Calculated properties

Formula	Symmetry	System	measured	Theory	Remark	Result
Ca2AuPd	P4/mmm	-	-	DFT (r2SCAN)	-	atomic volume 23 Å^3/atom
SnInRh	Ima2	-	-	MACE-MPA-0 (machine-learned potential)	-	formation enthalpy -0.4 eV/atom
AgTlGeCl6	P312	-	-	AM05	-	CBM effective mass 1.29 m0
Sc4Ag4AlIn3	Imm2	-	-	HISS	-	atomic volume 21 Å^3/atom
ilmenite CdSnO3	R-3	-	-	vdW-DF	-	atomic volume 14 Å^3/atom
CdHe₂SnF₆	Fm3̄m	-	-	DFT (r2SCAN)	-	CBM effective mass 0.49 m0
RhNaSe₂	R3̄m	-	-	DFT (PBEsol)	doubtful	average high-frequency dielectric constant 14.98; static refractive index n(0) averaged over directions 3.870
Al₃RhPtRu	Amm2	-	-	PET-MAD-S 1.6 (machine-learned potential)	-	Hill-averaged shear modulus G_H 82.84 GPa; VRH Young's modulus 213.0 GPa; VRH Poisson's ratio 0.286; aggregate compressional wave velocity V_P 5.420 km/s; polycrystalline transverse sound velocity 2.968 km/s; θ_D from the mean sound velocity 407.6 K
ZnCdGe₂As₄	I4̄	-	-	DFT (PBEsol)	-	formation enthalpy -0.1 eV/atom
WMoTi₄C₄	Pm	+1.5% biaxial strain in the (001) plane	-	PET-MAD-S 1.6 (machine-learned potential)	-	atomic volume 12 Å^3/atom
NbTaCN	P6₃mc	-	-	DFT (r2SCAN)	-	formation enthalpy -1.0 eV/atom
La₂SeF₂Cl₂	R3̄m	-2.4% uniaxial strain along [1-100]	-	HSE06+D3(BJ)	-	calculated minimum direct band gap 3.563 eV; strain-induced change in total energy 4.418 meV/atom; uniaxial stress (tension positive) -2.738 GPa
CoRuBaAs₂	I4̄m2	-	-	BEEF-vdW	-	atomic volume 21 Å^3/atom
bromellite (BeO)	-	-1.5% uniaxial strain along [0001]	unstrained BeO (hexagonal, P63mc): a = 2.698, c = 4.38 Å; unstrained BeO (wurtzite, P63mc): density = 3.025 g/cm³ (single crystal)	DFT (r2SCAN)	-	unit cell dimension a 2.701 Å; lattice constant c 4.310 Å; D_calc 3.051 g/cm3; average nearest-neighbor distance ⟨d_NN⟩ 1.636 Å; shortest O–neighbor distance in the first coordination shell 1.636 Å; largest O–ligand distance in the first coordination shell 1.643 Å
WVSi₂C₄	P3m1	-	-	DFT (PBEsol)	without LO-TO splitting	highest-frequency Γ mode without LO–TO splitting 824 1/cm
W3Rh	Immm	-	-	PET-OMat-S (machine-learned potential)	-	formation enthalpy 0.1 eV/atom
VTaNb	Imma	-	-	MS0	-	formation enthalpy 0.0 eV/atom
RhPtMo₂	Pmm2	-	-	DFT (r2SCAN)	-	atomic volume 15 Å^3/atom
GaAlAg₂Se₂Te₂	C2	-	-	hybrid DFT (HSE06)	-	atomic volume 28 Å^3/atom
ZrV2B6	P6/mmm	-	-	DFT (PBEsol)	-	compression modulus 274 GPa
zeta′-SnAu₅	-	at 10 GPa	-	DFT (r2SCAN)	without LO-TO splitting	highest-frequency Γ mode without LO–TO splitting 159 1/cm
In₂Si₂TeS₅	Cm	-	-	BEEF-vdW	-	formation enthalpy -0.6 eV/atom
Sr2H2O2ClBr	P3m1	-	-	DFT (PBEsol)	-	calculated minimum direct band gap 4.446 eV
ZnCaBaCs₂Se₄	Cm	+2% biaxial strain in the (010) plane	-	DFT (PBEsol)	-	atomic volume 36 Å^3/atom